Calculated properties

- OH-terminated amorphous Ta2O5 (4.7 OH nm⁻²), reaction O-[C4H12NSi]* + HfCl4 → O-HfCl3* + [C4H12NSi]Cl at a full inhibitor layer of bis(dimethylamino)dimethylsilane (bound by SiMe2(NMe2)2 + H* → SiC4H12N* + C2H7N; 3.1 per nm²), less one molecule per cell,, A = 1.27 nm², P = 10 Pa: transition-state theory on optB88-vdW//r²SCAN+rVV10 (remark: not checked against measurements; one patch of a glass that a learned potential made; other bonds change too; the slab has a lower form; with estimated vibrations) common logarithm of the net per-site reaction rate in s⁻¹ at 150 °C, competition from other reactions ignored -9.9, common logarithm of the net per-site reaction rate in s⁻¹ at 250 °C, competition from other reactions ignored -8.2, common logarithm of the net per-site reaction rate in s⁻¹ at 350 °C, competition from other reactions ignored -7.0
- alpha-phase Al2O3 with a clean exposed (0001) plane, ordered monolayer of the phosphonic acid C11H25O4P (R-PO(OH)2 → RPO3H* + H*, R = 11-hydroxyundecyl, H* on a surface anion), 5.11 molecules per square nanometre, with 1 in the computational cell: BEEF-vdW on rev-vdW-DF2 geometries (remark: this kind of calculation missed its lab check; such changes were mostly too negative; protons moved, so the layer isn't quite the equation's product; includes a rearrangement of the surface) change in work function after coating, taken as the vacuum-level step with band bending neglected -0.72 eV
- hexagonal VN (vanadium mononitride) (P-6m2, No. 187), W at the vanadium position (W_V), element-rich limits at μ_i = μ_i(pure element) or where a vacancy formation energy reaches zero, other compounds neglected: optB86b-vdW on r²SCAN geometries (remark: not checked against measurements) W impurity formation energy in the V-rich limit, referenced to bulk W 1.24 eV, W impurity formation energy in the N-rich limit, referenced to bulk W -1.50 eV
- cleavage of the bond to I in SiI3N(C(CH3)(NCH(CH3)2))(CH(CH3)2)* yielding SiI2N(C(CH3)(NCH(CH3)2))(CH(CH3)2)* and one I adatom on the Ni-terminated δ-Ni2Si(100) slab (bulk axes b < a < c): r²SCAN+rVV10//rev-vdW-DF2 (remark: not checked against measurements; a lower, chelated state may have been missed) reaction energy at infinite separation of the adsorbed species -2.14 eV
- the aqueous cleavage of the B-O bond of B(OH)F-OSi(OH)3 (a cluster model of borosilicate glass) by F⁻, 3 further explicit waters, etchant at 1 mol/L, an alternative to the lowest path found, associative path: ωB97M-V/C-PCM//B3LYP-D4 (remark: this method missed its lab check) activation free energy at 25 °C (largest rise from the reactants or any earlier minimum) 106.2 kJ mol⁻¹
- dissociation of adsorbed CH2C into adsorbed CHC and H on the Hf/N-terminated HfN(100) surface: RPBE//rev-vdW-DF2 (remark: the program warned about an electronic state) E_a from the adsorbed reactant 0.29 eV
- N_O in amorphous In-Ga-Zn-O (In:Ga:Zn = 2:3:1), O site originally coordinated by two Ga at 1.83 and 1.87 Å and one In at 2.16 Å: HSE06 (remark: a learned potential made the glass; not checked against measurements, and a related check on crystals missed; one site in one model) V_O filling energy per ½N2 (charge 0 vacant, -1 occupied, ε_F at the CBM, negative if energy is released) -0.23 eV, V_O filling energy per ½N2 (charge +2 vacant, -1 occupied, ε_F at the CBM, negative if energy is released) -0.23 eV
- H on Se's site in free-standing monolayer 1T-ZrSe2: rev-vdW-DF2 (remark: depends on the cell's size; a lower bound, as the guest's own compounds aren't counted; not checked against measurements) E^f(q = 0) at the Zr-rich limit, H chemical potential set by gaseous H2 -0.17 eV, E^f(q = 0) at the Se-rich limit, H chemical potential set by gaseous H2 1.78 eV
- SiOCH, modeled as methylated amorphous SiO2 with 2.8 Si-CH3 and 1.4 OH per nm², reaction Mo(cht)(CO)3 → Mo(cht)(CO)2* + CO (Mo(cht)(CO)3 = tricarbonyl(cycloheptatriene)molybdenum), A = 1.45 nm², P = 10 Pa: transition-state theory on HSE06-D3(BJ)//r²SCAN+rVV10 (remark: r2SCAN+rVV10 missed its lab check on sticking probabilities; one patch of a glass that a learned potential made; the slab may have a lower form; with estimated vibrations) common logarithm of the net per-site reaction rate in s⁻¹ at 150 °C, competition from other reactions ignored -12.7, common logarithm of the net per-site reaction rate in s⁻¹ at 250 °C, competition from other reactions ignored -10.6, common logarithm of the net per-site reaction rate in s⁻¹ at 350 °C, competition from other reactions ignored -9.1, common logarithm of the net per-site reaction rate in s⁻¹ at 450 °C, competition from other reactions ignored -8.0
- an isolated pair of neutral As and Sr atoms, lowest electronic state found, spin-unrestricted: scalar-relativistic r²SCAN mean-square total spin ⟨S²⟩ at a distance of 0.7 Å 0.75, mean-square total spin ⟨S²⟩ at a distance of 0.8 Å 0.75, mean-square total spin ⟨S²⟩ at a distance of 0.9 Å 0.75, mean-square total spin ⟨S²⟩ at a distance of 1 Å 0.75, mean-square total spin ⟨S²⟩ at a distance of 1.1 Å 0.75, mean-square total spin ⟨S²⟩ at a distance of 1.2 Å 0.75
- CH3C(CH)N* on Al/Ni-terminated NiAl(110): rev-vdW-DF2 (remark: this method missed its lab check) ΔE_form with CH4, NH3 and H2 gases as the energy reference 3.13 eV
- H-terminated Si(100)-(2×1) (one H per dimer atom), band of the C-C stretch of CH bonded to two C and Ru (the higher in wavenumber of 2 such; 2 modes per cell) at the reacting site after the step Si-H* + RuCp2 → Si-Ru(C5H5)* + CpH, supercell cross-section 1.2 nm²: rev-vdW-DF2 (remark: the product may have lower forms) avg. bond length (stretching bonds) 1.437 Å
- thermal ALD of Mo3Si on Si-terminated Mo3Si(110) using MoO2Cl2 and then SiH4, doses: 10 Pa for 2 s then 100 Pa for 10 s, with 5 s purges: a mean-field microkinetic model on rev-vdW-DF2 (worse than guessing on published processes) (remark: this model missed its lab check; some by-products' volatility is assumed; saturation is unsure, as dense layers rebuild the surface; no growth of Mo3Si, with solid SiO2 favoured; that may be false, as this functional puts deposition too far uphill) net Mo atom uptake per ALD cycle at 200 °C 0.00 atoms/nm², net Si atom uptake per ALD cycle at 200 °C 0.00 atoms/nm², net Mo atom uptake per ALD cycle at 300 °C 0.00 atoms/nm², net Si atom uptake per ALD cycle at 300 °C 0.00 atoms/nm², net Mo atom uptake per ALD cycle at 400 °C 0.00 atoms/nm², net Si atom uptake per ALD cycle at 400 °C 0.00 atoms/nm²
- monoclinic InGaZnO4 (IGZO) (P2/m, No. 10), Li–N defect pair (LiZn–NO), ordered cation distribution, stable (not metastable) configuration for each charge state: HSE06 (remark: the supercell may bias an open shell's anisotropy; not checked against measurements) formation energy change ΔE_form at the VBM for defect charge +3 and a -1.5% hydrostatic change in cell volume 215 meV, formation energy change ΔE_form at the VBM for defect charge +3 and a +1.5% hydrostatic change in cell volume -225 meV, strain-induced shift in formation energy under -2% in-plane biaxial strain on (001), q = +3, E_F = E_VBM -46 meV, strain-induced shift in formation energy under +2% in-plane biaxial strain on (001), q = +3, E_F = E_VBM -172 meV, strain-induced shift in formation energy for charge state q = +3 with E_F at the valence band maximum, uniaxial stress along [100], ε = -1% 50 meV, strain-induced shift in formation energy for charge state q = +3 with E_F at the valence band maximum, uniaxial stress along [100], ε = +1% -58 meV
- gas-phase dissociative electron attachment e⁻ + Ta(NtBu)(OH) → Ta(OH)⁻ + NtBu: ωB97M-V//ωB97X-D3(BJ) (remark: not checked against measurements; spin-contaminated) thermodynamic threshold energy at 0 K 5.52 eV
- tetragonal ScNi4As2 (P42/mnm, No. 136), r2SCAN-optimized geometry: r2SCAN specific Sharvin conductance, (001) plane 0.595 ×10¹⁵ S/m², specific Sharvin conductance, (100) plane 0.339 ×10¹⁵ S/m², specific Sharvin conductance, (110) plane 0.351 ×10¹⁵ S/m², specific Sharvin conductance, (101) plane 0.550 ×10¹⁵ S/m², specific Sharvin conductance, (111) plane 0.523 ×10¹⁵ S/m²
- gaseous CoCl(CO)⁺, quartet, cation of: carbonylchlorocobalt: ωB97X-D3(BJ) Hirshfeld partial charge on cobalt 0.72 e, Hirshfeld partial charge on chlorine -0.05 e, q_Hirshfeld(CO) 0.33 e, Hirshfeld spin density on Co 2.71, Hirshfeld spin density on Cl 0.26, Hirshfeld spin population on the carbonyl ligand 0.03
- the reaction TiHCl* → TiH* + Cl* on N/Ti-terminated TiN(100): r²SCAN+rVV10//rev-vdW-DF2 (remark: this method puts whole depositions too far uphill) reaction energy at infinite separation of the adsorbed species 1.44 eV
- Si2N2O (Cmc21), vacancy of N, net spin 0 μB at charge +1 and 1 μB at charge 0: HISS (remark: the same atoms are lower as another defect; this method missed its lab check) (+/0) thermodynamic transition level above the valence band edge 3.51 eV, (+/0) thermodynamic transition level below the conduction band edge 3.92 eV
- elementary step cyclo[CCCH2CH2CCHCH2CH2]* + O* -> cyclo[CCCH2CH2CCCH2CH2]* + OH* on the Ir(211) surface: RPBE//rev-vdW-DF2 (remark: not checked against measurements) reaction energy at infinite separation of the adsorbed species 0.95 eV
- amorphous indium gallium oxide with an atomic In:Ga ratio of 1:1, O atom (of a hydroxyl; neighbours In at 2.07 Å (which has 4 O), In at 2.18 Å (5 O); H at 0.981 Å; 0.98 Å from the defect) at interstitial H (charge +1; as a hydroxyl; nearest metals In at 2.6 Å, In at 2.7 Å, Ga at 2.8 Å, In at 2.8 Å and Ga at 2.9 Å): LAK ΔSCF on r²SCAN geometries (remark: a learned potential made the glass; without the cell's charged background, about 0.2 eV higher per unit of positive charge) O 1s BE shift vs. mean O BE of the defect-free film 1.44 eV
- monoclinic ZrI4 (zirconium tetraiodide) (C2/c, No. 15): r²SCAN+rVV10//rev-vdW-DF2 (remark: not checked against measurements; has imaginary modes) ΔH_f (from solid Zr and I₂ gas) -1.39 eV atom⁻¹
- gaseous SnH3Me, name: trihydrido(methyl)tin: B2GP-PLYP-D3(BJ)//ωB97X-D3(BJ) (remark: not checked against measurements; the ion is at best metastable) EA (adiabatic) -0.69 eV, vertical electron detachment energy of the anion 0.82 eV
- Al2O3 film on the Al0.25Ga0.75N(0001) substrate, N atom (bonded to 1 Al at 1.91 Å and 3 Ga at 1.95 to 2.11 Å; 3.1 Å from the defect's centre; 6.2 Å into the Al0.25Ga0.75N from the interface at the N face (000-1) of Al0.25Ga0.75N) at an N vacancy (charge -1; 6.1 Å into the Al0.25Ga0.75N from the interface at the N face (000-1) of Al0.25Ga0.75N) in a stack: r²SCAN ΔSCF on HSE06 geometries (remark: atoms' shifts narrowly missed their lab check; one small model of the interface; the glass has partly ordered) E_B(N 1s) − ⟨E_B⟩(N 1s inside defect-free Al0.25Ga0.75N) -0.45 eV